Simulation summary

* diamond (Fd-3m) with B on 3.12% of the C sites (5.5×10²¹ cm⁻³), periodic array of neutral dopants, at the undoped r2SCAN lattice, no spin-orbit coupling: LAK on r²SCAN geometries (remark: not checked against measurements) Fermi level below the valence band edge (undoped host with as many holes in rigid bands) 0.835 eV, density of states at the Fermi level (undoped host with as many holes in rigid bands) 1.1e+22 per eV per cm³
* P substitutional at the Cl site of freestanding single-layer BiOCl: rev-vdW-DF2 (remark: depends on the cell's size; the same atoms are lower as another defect; one charge is never the lowest in HSE06 (negative U); such values missed their lab check) transition level above valence band (+1/0) 1.45 eV, transition level below conduction band (+1/0) 1.31 eV, transition level relative to the vacuum level (+1/0) -6.21 eV
* Aurivillius-phase SrBi2Ta2O9 (Cmc21), W on Sr's site: r²SCAN with HSE06 band edges zero phonon line (hole capture at charge +3) 2.63 eV, relaxation energy (hole capture at charge +3) 1.21 eV, mean phonon energy (hole capture at charge +3) 54 meV, classical barrier to nonradiative capture (hole capture at charge +3) 0.42 eV, emission width at 300 K (hole capture at charge +3) 0.68 eV
* H at an interstitial site in amorphous In-Sn oxide (In:Sn = 5:1 at. ratio), mean over 8 sites with 3 In around the hydroxyl's O, Fermi level at the conduction band minimum, against ½H2: HSE06 (remark: a learned potential made the glass; not checked against measurements) formation energy (charge +1) -1.42 eV
* bare (111)-oriented rhodium surface, ordered monolayer of the phosphonic acid C12H27O3P (R-PO(OH)2 → RPO3* + H2, R = dodecyl), 3.22 molecules per nm², 1 per cell: r²SCAN+rVV10 on rev-vdW-DF2 geometries (remark: this kind of calculation missed its lab check; such changes were mostly too negative) change in work function on coating -0.67 eV
* product complex (PC) for MoCl4F + HF → MoCl3F2 + HCl (protolysis, gas phase), doublet: ωB97X-D3(BJ) entropy at 298 K and 1 bar relative to the separated reactants -123.9 J/(mol K), total Hirshfeld charge on the first reactant's atoms 0.04 e, net spin population on the first reactant's atoms 1.00
* monoclinic ZrO2 (#14), titanium–calcium defect pair (Ti_Zr–Ca_Zr), charge -1, spin 1/2, about C1 symmetry, nucleus: Zr with 7 O at 2.05 to 2.22 Å, 2.2 Å from the atom with the most spin: PBEsol on HSE06 geometries (remark: this charge is never the stable one; the isotropic part is numerically unsure by about 3 MHz; the isotropic part lacks core polarization) isotropic ⁹¹Zr hyperfine coupling a 5.65 MHz
* hydroxylated rutile SnO2(110), with 4.7 terminal OH and 4.7 bridging OH per nm², ordered monolayer of the aminosilane C16H37NSi (O-H* + R-SiMe2(NMe2) → O-SiMe2R* + HNMe2, R = dodecyl), 2.33 molecules per nm², 1 per cell: r²SCAN+rVV10 on rev-vdW-DF2 geometries (remark: not checked against measurements; sensitive to the slab's thickness) reaction energy per molecule (from the uncoated surface and the gas, negative if favourable) -1.55 eV
* zinc-blende Si0.5Ge0.5, zinc incorporated on the silicon sublattice (Zn_Si), an ordered alloy, net spin 1 μB at charge -1 and 0 μB at charge -2: DD-r²SCAN (remark: such values missed their lab check) effective phonon energy (charge -1, along the -1/-2 configuration coordinate) 15 meV, relaxation energy (charge -2, from the geometry of charge -1) 0.12 eV, Huang Rhys factor (charge -2, from the geometry of charge -1) 5.5, effective phonon energy (charge -2, along the -1/-2 configuration coordinate) 22 meV, emission width at 0 K (electron capture at charge -1) 0.14 eV
* SiO2(101)-supported Ag_5 (α-cristobalite phase, 2.4 –OSiMe3 and 2.4 –OH per nm² of surface), lowest heaped or upright form: r²SCAN+rVV10 (remark: may include a change of the surface itself; an atom lies within the surface) shortest Ag-Ag distance within the cluster 2.65 Å, shortest distance to a surface O atom 2.47 Å, net Bader charge on the cluster 0.06 e, net Hirshfeld spin moment on the cluster 0.8 μB, adhesion energy against the free cluster frozen in this shape (positive if bound) 1.28 eV
* Bi_5 adsorbed on the (2×1) O/Mo(110) surface with 0.50 ML O in triply coordinated sites, unreacted with the surface: PBEsol (remark: the same calculation in r2SCAN+rVV10 missed its lab check; a larger cell may hold a lower, longer shape; rests on an intact structure that is metastable against reacting with the surface; the flat form isn't level) energy of the heaped or upright form less the flat-lying form 0.20 eV
* GaN, magnesium–cadmium defect pair (Mg_Ga–Cd_Ga), in its lowest form at each charge: HSE06 (remark: not checked against measurements) transition level above the valence band top at a hydrostatic volume change of -1.5% (0/-1) 0.418 eV, transition level above the valence band top at a hydrostatic volume change of +1.5% (0/-1) 0.418 eV, transition level above the valence band top at -2% biaxial strain in the (001) plane (0/-1) 0.407 eV, transition level above the valence band top at +2% biaxial strain in the (001) plane (0/-1) 0.291 eV, transition level above the valence band top at -1% strain under uniaxial stress along [100] in the most favourable orientation (0/-1) 0.405 eV, transition level above the valence band top at +1% strain under uniaxial stress along [100] in the most favourable orientation (0/-1) 0.416 eV
* hexagonal NbB2 (#191), oxygen interstitial (O_i), most stable site, O next to 2 B, O taken from H2O with release of H2: PBEsol on rescaled r²SCAN geometries (remark: not checked against measurements; the real crystal is probably full of vacancies, unlike this ideal one) solution energy (without zero-point energy) 4.47 eV, solution energy (with zero-point energy from r2SCAN) 4.30 eV
* reaction Hf(cyclo[CCHCHCHCH])Cl* → HfCl* + cyclo[CCHCHCHCH]* on Hf/N-terminated HfN(100): RPBE//rev-vdW-DF2 (remark: this method puts whole depositions too far uphill) reaction energy (each species adsorbed separately) 2.06 eV
* amorphous In-Ga-Zn-O (In:Ga:Zn = 4:1:1), O atom (bonded to 4 In; 3.97 Å from the defect) at interstitial H (charge +1; as a hydroxyl; nearest metals Ga at 2.6 Å, In at 2.6 Å, In at 2.8 Å, In at 3.0 Å and In at 3.3 Å): HSE06 on r²SCAN geometries (remark: such values missed their lab check; a learned potential made the glass; the structure isn't a minimum in HSE06; includes a lasting rearrangement of the glass) quadrupole coupling C_Q of ¹⁷O 2.47 MHz
* hydroxylated (0001) surface of hexagonal La2O3 with 10.0 OH groups per square nanometer, band of the O-H stretch of OH bonded to Hf and La (one mode per cell) at the reacting site after the step O-H* + O-HfCl3* → (O)2HfCl2* + HCl (earlier: HfCl4 binds at O-H and loses Cl as HCl), 1.2 nm² cell: r²SCAN+rVV10 (remark: such values missed their lab check in r2SCAN+rVV10; one of several forms of this termination; the product may have lower forms) harmonic wavenumber 3804 cm-1, anharmonic wavenumber (Morse estimate) 3618 cm-1, harmonic wavenumber with D in place of H 2769 cm-1